DFT results

Q: What does LDA give for a film with its surfaces parallel to the (11-20) planes of zinc(II) selenide (roughly 8 Å in thickness, outermost Se sites occupied by S)?
A: The IP is 6.31 eV.

Task: estimate the PBE+U result for zirconium titanate (100) in Pmn21, #31 (3.9 Å thin film).
Answer: IP 7.27 eV